Computed values

Si-H-terminated α-cristobalite SiO2(101) (4.9 groups/nm²), aniline adsorbed, 1.63 nm² cell by r2SCAN+rVV10 (remark: not checked against measurements) => molecular adsorption energy (negative if bound) -0.46 eV
amorphous Si3N4, surface groups: 4.3 NH2/nm² + 4.3 NH/nm², tricarbonyl(cycloheptatriene)molybdenum adsorbed on a full inhibitor layer of butanal (bound by butanal → C4H8O*; 0.9 per nm²), 1.16 nm² cell by r2SCAN+rVV10 (remark: not checked against measurements; one patch of a glass that a learned potential made; the slab has a lower form) => molecular adsorption energy (negative if bound) -0.92 eV
clean (110) surface of tungsten, tetrakis(ethylmethylamido)hafnium adsorbed on a full inhibitor layer of acetylacetone (enol) (bound by Hacac → C5H7O2* + ½ H2; 2.7 per nm²), less one molecule per cell,, 1.48 nm² cell by rev-vdW-DF2//r2SCAN+rVV10 (remark: not checked against measurements) => molecular adsorption energy (negative if bound) -0.91 eV
clean (0001) surface of ruthenium, tetrakis(ethylmethylamido)hafnium adsorbed on a full inhibitor layer of 3-hexyne (bound by hexyne → C6H9* + ½ H2; 3.2 per nm²), less one molecule per cell,, 1.57 nm² cell by optB88-vdW//r2SCAN+rVV10 (remark: not checked against measurements) => molecular adsorption energy (negative if bound) -0.93 eV
amorphous Al2O3 with 7.2 OH per nm², tricarbonyl(cycloheptatriene)molybdenum adsorbed on a full inhibitor layer of acetic acid (bound by AcOH + OH* → C2H3O2* + H2O; 5.4 per nm²), 1.11 nm² cell by r2SCAN+rVV10 (remark: not checked against measurements; one patch of a glass that a learned potential made; the reference layer relaxed to a lower form; the slab has a lower form) => molecular adsorption energy (negative if bound) -0.74 eV
pristine TiN(100), bis(cyclopentadienyl)ruthenium adsorbed, 1.16 nm² cell by optB88-vdW//r2SCAN+rVV10 (remark: not checked against measurements) => molecular adsorption energy (negative if bound) -0.75 eV
bare Mo(110), MoCl5 adsorbed on a full inhibitor layer of CF3COOH (bound by CF3COOH → C2OF3* + O* + ½ H2; 3.9 per nm²), 1.54 nm² cell by r2SCAN+rVV10 (remark: not checked against measurements) => molecular adsorption energy (negative if bound) -0.72 eV